DFT results

Q: What does r2SCAN-D4/SMD//B3LYP-D4 with 12 explicit outer waters give for the reaction [MoOF3(OH)(H2O)] + HF ⇌ [MoOF4(H2O)] + H2O in aqueous solution (remark: not checked against measurements, and ωB97M-V/SMD's mean absolute error on binding constants is 1.8 log units; a species often fell apart among outer waters)?
A: The log_10 K (25 °C) is -4.3.

Q: What does LC-ωPBE-D3(BJ)/SMD//B3LYP-D4 with no outer waters give for the formation of [VO(O2)(H2O)4]⁺ from [VO2(H2O)4]⁺ and H2O2 in aqueous solution with release of H2O (ligand, in any protonation state: peroxide) (remark: not checked against measurements, and ωB97M-V/SMD's mean absolute error on binding constants is 8.1 log units)?
A: The log_10 K (25 °C) is 6.1.

Task: estimate the PBE0-D3(BJ)/SMD//B3LYP-D4 with 12 explicit outer waters result for the aqueous equilibrium [B(OH)4]⁻ + C2H2O4 ⇌ [B(C2O4)(OH)2]⁻ + 2 H2O (ligand, in any protonation state: oxalate) (remark: not checked against measurements, and ωB97M-V/SMD's mean absolute error on binding constants is 1.8 log units).
Answer: log_10 K (25 °C) 8.0

Task: estimate the r2SCAN-D4/SMD//B3LYP-D4 with no outer waters result for ligand exchange between [SbF3(OH)3]⁻ and HF yielding [SbF4(OH)2]⁻ and H2O in aqueous solution (remark: not checked against measurements, and ωB97M-V/SMD's mean absolute error on binding constants is 8.1 log units).
Answer: log_10 K (25 °C) 6.4

Q: What does ωB97M-V/SMD//B3LYP-D4 with no outer waters give for the reaction [Sn(HO2)(OH)3(H2O)2] + H2O2 ⇌ [Sn(HO2)2(OH)2(H2O)2] + H2O in aqueous solution (ligand, in any protonation state: peroxide) (remark: not checked against measurements, and ωB97M-V/SMD's mean absolute error on binding constants is 8.1 log units)?
A: The log_10 K (25 °C) is -1.9 and the standard Gibbs free energy change for the reaction at 25 °C is 10.7 kJ/mol.

Q: What does DLPNO-CCSD(T)/CBS//B3LYP-D4 plus ωB97M-V/SMD solvation with no outer waters give for the aqueous equilibrium [VO(OH)3] + H4SiO4 ⇌ [VO(H3SiO4)(OH)2] + H2O (ligand, in any protonation state: silicate) (remark: not checked against measurements, and ωB97M-V/SMD's mean absolute error on binding constants is 8.1 log units; a large T1 diagnostic)?
A: The log_10 K (25 °C) is 1.1.

Task: estimate the LC-ωPBE-D3(BJ)/SMD//B3LYP-D4 with no outer waters result for [Ti(H3SiO4)(OH)(H2O)4]²⁺ + H4SiO4 ⇌ [Ti(H3SiO4)2(H2O)4]²⁺ + H2O in water (ligand, in any protonation state: silicate) (remark: not checked against measurements, and ωB97M-V/SMD's mean absolute error on binding constants is 8.1 log units).
Answer: log_10 K (25 °C) 0.2

Task: estimate the r2SCAN-D4/SMD//B3LYP-D4 with 12 explicit outer waters result for the reaction [NbO(OH)3(H2O)2] + NH3 ⇌ [NbO(NH3)(OH)3(H2O)] + H2O in aqueous solution (remark: not checked against measurements, and ωB97M-V/SMD's mean absolute error on binding constants is 1.8 log units).
Answer: log_10 K (25 °C) 2.4